DFT results

crystal & case & method & remark & result \\
\hline
N_O in amorphous In-Ga-Zn-O (In:Ga:Zn = 4:1:1) & at an O site with original In–O bond lengths of 2.08, 2.12 and 2.13 Å & HISS & a learned potential made the glass; not checked against measurements, and a related check on crystals missed; one site in one model & O-vacancy filling reaction energy vs. ½N2 (q_empty = 0, q_filled = -1, E_F at CBM, favorable below zero) 1.32 eV; O-vacancy filling reaction energy vs. ½N2 (q_empty = +2, q_filled = -1, E_F at CBM, favorable below zero) 0.89 eV \\
F_O in amorphous In-Ga-Zn-O (In:Ga:Zn = 10:1:1) & oxygen site, nearest neighbors in the defect-free cell: Zn 1.97 Å, In 2.13 Å, Ga 2.15 Å, In 2.21 Å & r2SCAN meta-GGA & a learned potential made the glass; not checked against measurements; one site in one model & O-vacancy filling reaction energy vs. ½F2 (q_empty = +2, q_filled = +1, E_F at CBM, favorable below zero) -4.09 eV \\
F on O's site in amorphous InGaZnO4 (cooled at 270 K/ps) & at an O site originally bonded to Ga at 1.90 Å, Zn at 1.98 Å, Zn at 2.05 Å, In at 2.19 Å & HISS & a learned potential made the glass; not checked against measurements; one site in one model & O-vacancy filling reaction energy vs. ½F2 (q_empty = 0, q_filled = +1, E_F at CBM, favorable below zero) -5.14 eV; O-vacancy filling reaction energy vs. ½F2 (q_empty = +2, q_filled = +1, E_F at CBM, favorable below zero) -4.71 eV \\
F on O's site in amorphous In-Zn oxide (In:Zn = 1:2) & mean over sites & r2SCAN meta-GGA & a learned potential made the glass; not checked against measurements & O-vacancy filling reaction energy vs. ½F2 (q_empty = +2, q_filled = +1, E_F at CBM, favorable below zero) -3.93 eV \\
F_O defect in a-Ga-Zn-O (Ga/Zn = 1/5) & O site, d(O–Zn) = 1.89, 1.94, 1.96, 2.19 Å in the pristine structure & HSE06 hybrid DFT & a learned potential made the glass; not checked against measurements; one site in one model & O-vacancy filling reaction energy vs. ½F2 (q_empty = 0, q_filled = +1, E_F at CBM, favorable below zero) -3.65 eV; O-vacancy filling reaction energy vs. ½F2 (q_empty = +2, q_filled = +1, E_F at CBM, favorable below zero) -4.44 eV \\
F_O defect in a-In-Ga-O (In/Ga = 2/1) & O site, d(O–In) = 2.08, 2.14, 2.15, 2.40 Å in the pristine structure & HISS & a learned potential made the glass; not checked against measurements; one site in one model & O-vacancy filling reaction energy vs. ½F2 (q_empty = 0, q_filled = +1, E_F at CBM, favorable below zero) -4.93 eV; O-vacancy filling reaction energy vs. ½F2 (q_empty = +2, q_filled = +1, E_F at CBM, favorable below zero) -5.21 eV \\
N_O in amorphous In-Ga-Zn-O (In:Ga:Zn = 1:4:1) & in place of an O atom that had two Ga neighbors at 1.82 and 1.83 Å and one Zn neighbor at 2.02 Å & DD-PBE0 & a learned potential made the glass; not checked against measurements, and a related check on crystals missed; one site in one model & O-vacancy filling reaction energy vs. ½N2 (q_empty = 0, q_filled = -1, E_F at CBM, favorable below zero) -0.54 eV; O-vacancy filling reaction energy vs. ½N2 (q_empty = +2, q_filled = -1, E_F at CBM, favorable below zero) -3.00 eV \\
Cl on O's site in amorphous Ga-Zn oxide (Ga:Zn = 5:1) & at an O site originally bonded to Ga at 1.87 Å, Ga at 1.93 Å, Ga at 1.95 Å & HISS & a learned potential made the glass; not checked against measurements; one site in one model; includes a lasting rearrangement of the glass & O-vacancy filling reaction energy vs. ½Cl2 (q_empty = 0, q_filled = +1, E_F at CBM, favorable below zero) -0.65 eV; O-vacancy filling reaction energy vs. ½Cl2 (q_empty = +2, q_filled = +1, E_F at CBM, favorable below zero) -2.13 eV \\
N on O's site in amorphous Ga2O3 & at an O site originally bonded to Ga at 1.83 Å, Ga at 1.91 Å, Ga at 1.92 Å & r2SCAN meta-GGA & a learned potential made the glass; not checked against measurements, and a related check on crystals missed; one site in one model & O-vacancy filling reaction energy vs. ½N2 (q_empty = 0, q_filled = -1, E_F at CBM, favorable below zero) -1.00 eV; O-vacancy filling reaction energy vs. ½N2 (q_empty = +2, q_filled = -1, E_F at CBM, favorable below zero) -1.80 eV \\
F_O in amorphous In-Ga-Zn-O (In:Ga:Zn = 1:3:6) & parent site O, CN = 4: Ga (1.87 Å), Zn (1.97, 2.05, 2.05 Å) & r2SCAN meta-GGA & a learned potential made the glass; not checked against measurements; one site in one model; includes a lasting rearrangement of the glass & O-vacancy filling reaction energy vs. ½F2 (q_empty = 0, q_filled = +1, E_F at CBM, favorable below zero) -4.98 eV; O-vacancy filling reaction energy vs. ½F2 (q_empty = +2, q_filled = +1, E_F at CBM, favorable below zero) -4.61 eV \\
N_O defect in a-Ga-Zn-O (Ga/Zn = 2/1) & at an O site with original Ga–O bond lengths of 1.89, 1.93 and 1.96 Å & HSE06 hybrid DFT & a learned potential made the glass; not checked against measurements, and a related check on crystals missed; one site in one model; includes a lasting rearrangement of the glass & O-vacancy filling reaction energy vs. ½N2 (q_empty = 0, q_filled = -1, E_F at CBM, favorable below zero) -1.22 eV; O-vacancy filling reaction energy vs. ½N2 (q_empty = +2, q_filled = -1, E_F at CBM, favorable below zero) -0.86 eV \\
N_O in amorphous In-Ga-Zn-O (In:Ga:Zn = 2:3:1) & site: O, original neighbors: Ga 1.88 Å, Ga 2.02 Å, Zn 2.12 Å, In 2.22 Å & HSE06 (relaxed in HSE06) & a learned potential made the glass; not checked against measurements, and a related check on crystals missed; one site in one model & O-vacancy filling reaction energy vs. ½N2 (q_empty = 0, q_filled = -1, E_F at CBM, favorable below zero) -0.64 eV; O-vacancy filling reaction energy vs. ½N2 (q_empty = +2, q_filled = -1, E_F at CBM, favorable below zero) -0.32 eV \\
F on O's site in amorphous Ga-Zn oxide (Ga:Zn = 1:1) & at an O site originally bonded to Ga at 1.80 Å, Zn at 1.85 Å, Zn at 1.96 Å & r2SCAN meta-GGA & a learned potential made the glass; not checked against measurements; one site in one model; includes a lasting rearrangement of the glass & O-vacancy filling reaction energy vs. ½F2 (q_empty = 0, q_filled = +1, E_F at CBM, favorable below zero) -3.70 eV; O-vacancy filling reaction energy vs. ½F2 (q_empty = +2, q_filled = +1, E_F at CBM, favorable below zero) -4.79 eV \\
F on O's site in amorphous In-Ga-Zn oxide (In:Ga:Zn = 5:1:6) & at an O site originally bonded to In at 2.03 Å, Zn at 2.05 Å, In at 2.09 Å, Zn at 2.44 Å & r2SCAN meta-GGA & a learned potential made the glass; not checked against measurements; one site in one model & O-vacancy filling reaction energy vs. ½F2 (q_empty = 0, q_filled = +1, E_F at CBM, favorable below zero) -4.35 eV; O-vacancy filling reaction energy vs. ½F2 (q_empty = +2, q_filled = +1, E_F at CBM, favorable below zero) -4.30 eV \\
F_O in amorphous In-Ga-Zn-O (In:Ga:Zn = 2:1:3) & O site with Ga–O = 1.78 Å and Zn–O = 1.88, 1.97 Å before defect formation & HISS & a learned potential made the glass; not checked against measurements; one site in one model & O-vacancy filling reaction energy vs. ½F2 (q_empty = 0, q_filled = +1, E_F at CBM, favorable below zero) -4.40 eV; O-vacancy filling reaction energy vs. ½F2 (q_empty = +2, q_filled = +1, E_F at CBM, favorable below zero) -5.48 eV \\
Cl_O defect in a-In-Zn-O (In/Zn = 1/5) & O site, first shell in the undefected cell: 2 Zn at 2.00, 2.11 Å + 2 In at 2.15, 2.21 Å & HISS & a learned potential made the glass; not checked against measurements; one site in one model & O-vacancy filling reaction energy vs. ½Cl2 (q_empty = 0, q_filled = +1, E_F at CBM, favorable below zero) -1.81 eV; O-vacancy filling reaction energy vs. ½Cl2 (q_empty = +2, q_filled = +1, E_F at CBM, favorable below zero) -2.16 eV \\